Calculated properties

Ba3Ir2O7 (I4/mmm); DFT (r2SCAN); D_calc: 8.72 g/cc; energy relative to competing phases: 56 meV per atom; cohesive energy per atom: 5.32 eV/atom; total DOS at the Fermi energy: 0.44 per eV per atom
ZnGa3ON3 (P1); r2SCAN+rVV10; D_calc: 6.04 g/cc; energy relative to competing phases: 32 meV per atom; cohesive energy per atom: 4.43 eV/atom
TiSn(BO3)2 (R-3); r2SCAN+rVV10; D_calc: 4.29 g/cc; energy relative to competing phases: 69 meV per atom; cohesive energy per atom: 6.35 eV/atom
Hf3Cd3O (Fd-3m); r2SCAN+rVV10; D_calc: 11.92 g/cc; energy relative to competing phases: 128 meV per atom; cohesive energy per atom: 4.61 eV/atom; total DOS at the Fermi energy: 0.46 per eV per atom
TbRhPb (P-62m); DFT (r2SCAN); D_calc: 11.89 g/cc; energy relative to competing phases: -72 meV per atom; total DOS at the Fermi energy: 0.57 per eV per atom
LaHgGa (P-6m2); DFT (r2SCAN); D_calc: 8.94 g/cc; energy relative to competing phases: 71 meV per atom; cohesive energy per atom: 3.04 eV/atom; total DOS at the Fermi energy: 0.75 per eV per atom
CrSO4·3H2O (Cc); r2SCAN+U; D_calc: 2.41 g/cc; energy relative to competing phases: 62 meV per atom
defect zinc-blende Si3P4; r2SCAN+rVV10; D_calc: 2.66 g/cc; energy relative to competing phases: 24 meV per atom; cohesive energy per atom: 4.24 eV/atom
LiCoN (Pmma); DFT (r2SCAN); D_calc: 4.14 g/cc; energy relative to competing phases: 88 meV per atom; cohesive energy per atom: 3.88 eV/atom; total DOS at the Fermi energy: 0.10 per eV per atom
La2CuTe4 (P21); DFT (r2SCAN); D_calc: 6.56 g/cc; energy relative to competing phases: 25 meV per atom; cohesive energy per atom: 4.34 eV/atom; total DOS at the Fermi energy: 0.07 per eV per atom [experiment: Cu0.5LaTe2 (alloy, orthorhombic, Pbcm): density 6.84 g/cm³ (X-ray density)]
CuZn2GaTe4 (I-4); DFT (r2SCAN); D_calc: 5.75 g/cc; energy relative to competing phases: 6 meV per atom; cohesive energy per atom: 2.79 eV/atom
Bi3FeO6 (Cmc21); DFT (r2SCAN); D_calc: 8.43 g/cc; energy relative to competing phases: 65 meV per atom; cohesive energy per atom: 4.18 eV/atom
CaFe2Si4O12 (C2); r2SCAN+U; D_calc: 3.51 g/cc; energy relative to competing phases: 21 meV per atom
Pb11AuSn4Te16 (Cm), spin-unpolarized; HSEsol; D_calc: 7.93 g/cc
MnP-type ZrTe (Pnma); r2SCAN+rVV10; D_calc: 7.42 g/cc; energy relative to competing phases: 32 meV per atom; cohesive energy per atom: 5.28 eV/atom; total DOS at the Fermi energy: 0.37 per eV per atom
NaAu2Al2 (P4/nmm); DFT (r2SCAN); D_calc: 7.79 g/cc; energy relative to competing phases: 39 meV per atom; cohesive energy per atom: 3.43 eV/atom; total DOS at the Fermi energy: 0.31 per eV per atom
InSn2I5 (I4/mcm); DFT (r2SCAN); D_calc: 5.27 g/cc; energy relative to competing phases: 31 meV per atom; cohesive energy per atom: 2.41 eV/atom
Sb2SiSe4 (R3m); vdW-DF-cx; D_calc: 5.70 g/cc; energy relative to competing phases: 117 meV per atom
SiS (Cmc21); r2SCAN+rVV10; D_calc: 2.26 g/cc; energy relative to competing phases: 75 meV per atom; cohesive energy per atom: 4.43 eV/atom [experiment: SiS (phase not stated): density 1.853 g/cm³ (288 K)]
Ca2Au3Pb2 (R-3m); r2SCAN+rVV10; D_calc: 10.92 g/cc; energy relative to competing phases: -6 meV per atom; cohesive energy per atom: 3.75 eV/atom; total DOS at the Fermi energy: 0.31 per eV per atom
Th2FeAl4Ge2 (I4/mmm); DFT (r2SCAN); D_calc: 7.16 g/cc; energy relative to competing phases: 7 meV per atom; cohesive energy per atom: 4.81 eV/atom; total DOS at the Fermi energy: 0.39 per eV per atom
TaCo3Ga2 (P-3m1); DFT (r2SCAN); D_calc: 11.00 g/cc; energy relative to competing phases: 34 meV per atom; cohesive energy per atom: 4.91 eV/atom; total DOS at the Fermi energy: 0.22 per eV per atom
Ti3PtC2 (P63/mmc); DFT (r2SCAN); D_calc: 8.27 g/cc; energy relative to competing phases: 36 meV per atom; cohesive energy per atom: 6.78 eV/atom; total DOS at the Fermi energy: 0.58 per eV per atom
AsS2 (C2/m); optB86b-vdW; D_calc: 3.62 g/cc; energy relative to competing phases: 20 meV per atom